Calculated properties

ScTiNi2 (P4/mmm), Pt substituting for Ni, 12.5% Pt | HISS | electronic density of states near the Fermi level (within about 0.4 eV): 0.490 states/eV per atom
Fe2EuSi2 (#139), La on the Eu site, on 1 of 5 sublattice sites | GGA-PBEsol | electronic density of states near the Fermi level (within about 0.4 eV): 1.718 states/eV per atom | spin polarization near the Fermi level: 59.48 % | net spin magnetization integrated over the cell: 24.23 μB | largest single-site spin moment (m_max): 6.592 μB
Ge5Si (#157), Al on the Si site, on 1 of 6 sublattice sites | LDA (remark: doubtful: it includes the strain energy of another functional's geometry) | energy of substitution: 0.10 eV
KNaCu2Te2 (P-3m1), Sb substituting for Te, 1 in 8 | HSE | computed gap between the highest occupied and lowest unoccupied levels: 0.000 eV
CrRbSe2 (11-20) (#164), film 7.6 angstroms in thickness | HSE | EA: 2.84 eV
Zn3Zr3N (#227), vanadium on the Zr site, on 1 of 12 sublattice sites | GGA-PBEsol | electronic density of states near the Fermi level (within about 0.4 eV): 0.655 states/eV per atom
Al3Co4SiGe4 (#121) | LDA | electronic density of states near the Fermi level (within about 0.4 eV): 0.616 states/eV per atom
Zn2BaSi2 (#139), neutral O at an interstitial site, supercell size: 25 atoms, reference: pure elements | SevenNet-l3i5 (machine-learned potential) | formation enthalpy: -2.54 eV
Sn4Au4Cu3In (100) (#12), film 13.2 angstroms in thickness | r²SCAN | specific surface energy: 0.64 J m⁻²
Li3As (#194) | GGA-PBEsol | computed band gap: 0.56 eV
Al7MgBa2 (#115), Pb on the Mg site, on 1 of 4 sublattice sites | GGA-PBEsol | energy of substitution: 0.00 eV
PtSi2 (#58), Bi on the Si site, on 1 of 16 sublattice sites | PET-OMat-S (machine-learned potential) | energy of substitution: 0.97 eV